DFT results

Q: What does PET-OMAD-S (machine-learned potential) give for a (001)-oriented rutile O$_2$Sn surface (t$_{film}$ = 6.5 Å)?
A: The surface energy is 1.83 J/m².

Task: estimate the PET-MAD-S 1.6 (machine-learned potential) result for a (110)-oriented ordered Sc$_{0.5}$Al$_{0.5}$N surface in P4/mmm (t$_{film}$ = 8.7 Å).
Answer: surface energy 1.23 J/m²

Q: What does PBEsol give for a (010)-oriented C$_2$CaMgN$_4$ surface in C2/m (t$_{film}$ = 3.4 Å)?
A: The surface energy is 0.46 J/m².

Q: What does PBEsol give for a (10$\bar{1}$0)-oriented CaMgO$_2$ surface in R$\bar{3}$m (t$_{film}$ = 3.7 Å)?
A: The surface energy is 1.47 J/m².

Q: What does r²SCAN give for the (110) surface of TiWAgCu2 in I4mm (5.7 Å film)?
A: The surface energy is 2.02 J/m².

Q: What does PBE give for a (11$\bar{2}$0)-oriented ordered Mg$_{0.8}$Cd$_{0.2}$Se surface in R3m (t$_{film}$ = 8.5 Å)?
A: The surface energy is 0.40 J/m².

Q: What does RPBE give for a (010)-oriented MnNbP surface in Pnma (t$_{film}$ = 7.1 Å) (remark: doubtful: it includes the strain energy of another functional's geometry)?
A: The surface energy is 2.18 J/m².

Task: estimate the LDA result for a (001)-oriented rock-salt ClNa surface (t$_{film}$ = 11.2 Å) (remark: doubtful: it includes the strain energy of another functional's geometry).
Answer: surface energy 0.25 J/m²
When the (001) surface of ClNa (Fm-3m) is measured, the surface energy is 0.3 J/m² ((001) face, extrapolated to 0 K, cleavage or contact angle).

Q: What does PET-MAD-S 1.6 (machine-learned potential) give for a (100)-oriented O$_4$RuW surface in Cmmm (t$_{film}$ = 10.1 Å)?
A: The surface energy is 1.73 J/m².

Task: estimate the LDA result for a (11$\bar{2}$0)-oriented CdSnTe$_2$ surface in R$\bar{3}$m (t$_{film}$ = 8.6 Å).
Answer: surface energy 0.40 J/m²

Task: estimate the PET-OMat-S (machine-learned potential) result for a (001)-oriented AuNi$_2$Sn surface in Cmcm (t$_{film}$ = 6.5 Å).
Answer: surface energy 1.03 J/m²

Q: What does PBE give for the (11-20) surface of CaTlScN2 in R3m (3.4 Å film) (remark: doubtful: it includes the strain energy of another functional's geometry)?
A: The surface energy is 1.04 J/m².

Q: What does MACE-MPA-0 (machine-learned potential) give for the (001) surface of Ba2SnO4 in I4/mmm (13.4 Å film)?
A: The surface energy is 0.52 J/m².

Q: What does PET-MAD-S 1.6 (machine-learned potential) give for a (10$\bar{1}$0)-oriented N$_3$TiZr$_2$ surface in P$\bar{3}$m1 (t$_{film}$ = 10.9 Å)?
A: The surface energy is 2.70 J/m².

Q: What does MS2 give for a (100)-oriented Al$_4$CuPt surface in I422 (t$_{film}$ = 9.2 Å) (remark: doubtful: it includes the strain energy of another functional's geometry)?
A: The surface energy is 1.56 J/m².

Task: estimate the LDA result for a (11$\bar{2}$0)-oriented EuGe2-type CaSi$_2$ surface in P$\bar{3}$m1 (t$_{film}$ = 5.8 Å) (remark: doubtful: it includes the strain energy of another functional's geometry).
Answer: surface energy 1.10 J/m²